Computed values

DFT (PBE) gives a neutral vacancy on the C sublattice in Nb4C2PS (P-6m2) (under +2.4% of biaxial strain in the (0001) plane, 32-atom cell) a mean outward shift of the defect site's first shell of neighbours of 0.029 Å and a largest shift of a host atom of 0.081 Å.

When W (Im-3m) is measured, the mean surface energy is 2.9 J/m². EAM (force field) predicts that the (110) surface of W (Im-3m) (13.5 Å film) has a surface energy of 2.31 J/m².

DFT (PBEsol) gives the (010) surface of In4AlAs2Sb3 (Cm) (6.7 Å film) an ionization potential of 4.81 eV.

r2SCAN+D3(BJ) predicts that PbZnSSe (P3m1) (remark: doubtful: it includes the strain energy of another functional's geometry) has a formation energy of -0.61 eV per atom.

DFT (PBEsol) gives a sheet of Hf4P2Se3SCl2 an energy of mixing from Hf2PS2Cl and Hf2PSe2Cl as such sheets of 3.107 meV/atom.

DFT (PBE) predicts that a neutral vacancy on the Al sublattice (site 1 of 4) in TiTaAl4 (Imma) (24-atom cell, from the pure elements) (remark: doubtful: it includes the strain energy of another functional's geometry) has a formation energy of 1.99 eV.

r2SCAN meta-GGA predicts that rutile-type molybdenum dioxide has a density of states within about 0.2 eV of the Fermi level of 0.323 states/eV per atom.

PET-OMat-S+D3(BJ) (machine-learned potential) gives a sheet of Bi2Sb4Se3Te6 (C2/m) (1 layer) a cleavage energy of 0.38 J/m².

PBEsol+D3(BJ) predicts that the (11-20) surface of hexagonal-diamond Ge (P63/mmc) (4.0 Å film, hydrogen-capped) has a theoretical band gap of 2.95 eV.

DFT (PBE) predicts that a Ti dopant on a Nb site (site 2 of 2) in Nb3Sb (P4_2/mmc) (under -1.6% of biaxial strain in the (001) plane, 16.7% Ti) (remark: doubtful) has a density of states within about 0.4 eV of the Fermi level of 0.792 states/eV per atom.

DFT (PBE) predicts that the (110) face of V2CN (P4/mmm) (4.1 Å film) has a surface energy of 1.18 J/m².

DFT (PBE) predicts that the (110) surface of rock-salt PbSe (Fm-3m) (4.4 Å film) has an ionization potential of 4.72 eV.

DFT-LDA gives the (100) face of C38-type manganese aluminum germanide (5.8 Å film) a density of states within about 0.2 eV of the Fermi level of 0.845 states/eV per atom, a spin polarisation near the Fermi level of -29.71 % and a largest spin moment on one atom of 2.959 μB.

r2SCAN+rVV10 gives a neutral vacancy on the Se sublattice (next to 2 Mo and 1 W) in WMo3Se3Te5 (Pm) (24-atom cell, from the pure elements) (remark: doubtful: it includes the strain energy of another functional's geometry) a formation energy of 2.36 eV.

DFT-LDA predicts that SnGeSi4 (Imm2) has a mean electron effective mass of 0.28 electron masses.

HSE06@PBE gives a (010) film of BaSnS2 (about 12 Å thick) an electron affinity of 1.68 eV.

DFT (PBEsol) predicts that the (11-20) surface of CaAgAs (P63/mmc) (11.1 Å film) (remark: doubtful) has a work function of 4.08 eV.

MACE-MPA-0 (machine-learned potential) gives a Se dopant on a Cl site in LiCl (lithium chloride) (P3m1) (1 in 18) a substitution energy of 3.25 eV.

DFT (PBE) gives the (100) face of GeSi3 (C2/m) (19.0 Å film, hydrogen-capped) (remark: doubtful: it includes the strain energy of another functional's geometry) a surface energy relative to the bulk and H2 molecules of 0.216 J/m².

When bulk SiC (2H, P63mc) is measured, the band gap is 3.3 eV (indirect). HSEsol gives the (10-10) face of wurtzite silicon carbide (8.0 Å film, hydrogen-capped) a theoretical band gap of 3.90 eV.

r2SCAN meta-GGA gives SnSi3O8 (C2/m) a volume of 8.8 Å³ per atom.

HSE06 hybrid DFT predicts that HgZnSSe (R3m) has a theoretical band gap of 1.12 eV.

DFT (PBE) gives a Ba dopant on a La site in La2GaAlO6 (R-3) (1 in 6) (remark: doubtful) a net spin moment of the cell of 0.997 μB and a largest spin moment on one atom of 0.138 μB.

PW91 predicts that a sheet of BN (boron nitride) (P-6m2) (5 layers) has a hole mass (harmonic mean over directions) of 6.359 m_e.

DFT (PBEsol) predicts that the (110) face of L21 TiCo2Sn (6.4 Å film) has a work function of 4.41 eV.

r2SCAN meta-GGA predicts that ZnCd5W2N8 (P1) has a theoretical band gap of 1.63 eV.

DFT (PBEsol) predicts that the (11-20) surface of LiVOS (R3m) (4.4 Å film) (remark: doubtful: the cells may differ in a second way, such as a distortion that only some of them made, so their differences needn't come from the stated change) has an electron affinity of 3.32 eV.

DFT-LDA predicts that a sheet of GeBi2Te4 (R-3m) (2 layers) has an electron affinity of 4.36 eV.

DFT (PBEsol) gives the (110) face of MgTaN2 (P4/mmm) (6.5 Å film) (remark: doubtful) a work function of 2.66 eV.

r2SCAN meta-GGA gives the (11-20) surface of Ge6SiC (P3m1) (3.8 Å film) (remark: doubtful: it includes the strain energy of another functional's geometry) a surface energy of 0.67 J/m².

DFT-LDA gives a sheet of TiSnS2Se2 (P2/m) (2 layers) a density of states within about 0.2 eV of the Fermi level of 0.230 states/eV per atom.

r2SCAN meta-GGA gives the (100) surface of MgSb2O6 (P42/mnm) (4.7 Å film) an ionization potential of 8.43 eV.